TASK gives interstitial H near the SiO2/GaN interfaces on both polar faces (2.2 Å into GaN from interface 2, N face (000-1) of GaN against SiO2, bonded to 1 N at charge +1 and to 3 Ga at charge -1) (remark: one site in one model; a metastable level in HSE06; the same calculation in HSE06 missed its lab check) a defect transition level (0/-1) above E_V of GaN of 1.07 eV.
HSE gives interstitial H near the Si3N4/GaN interfaces on both polar faces (Si3N4 side of interface 2 between N-polar GaN(000-1) and amorphous Si3N4, depth 2.5 Å, coordinated by 1 N in the +1 charge state and 1 Si in the -1 state) (remark: one site in one model; a metastable level; the H stays a proton, with its electrons on the stack's own atoms; its depth differs with its charge; this method missed its lab check) a defect transition level (0/-1) above E_V of GaN of 2.50 eV, a thermodynamic transition level (0/-1), energy below the conduction band edge of GaN of 0.71 eV, a thermodynamic transition level ε(0/-1) relative to the valence band maximum of amorphous Si3N4 of 2.14 eV and a thermodynamic transition level (0/-1), energy below the conduction band minimum of amorphous Si3N4 of 2.30 eV.
HISS gives O vacancy close to the GaN(0001)/Al2O3 interface (in a-Al2O3, 1.1 Å from interface 1 with the Ga face (0001) of GaN, bonded to 2 Al and 1 Ga) (remark: one site in one model; includes a wider rearrangement of the stack; a lower structure may be missing; the same calculation in HSE06 missed its lab check) a defect transition level (+2/0) above E_V of GaN of 3.02 eV.
HISS predicts that a near-interface Ga dangling bond with three N back-bonds at Al2SiO5/GaN(0001) (in the GaN, 0.8 Å away from interface 1 with Al2SiO5, gallium face (0001)) (remark: one site in one model; one charge is only metastable; the same calculation in HSE06 failed its lab check on Si and SiC) has a defect transition level (0/-1) above E_V of GaN of 4.13 eV.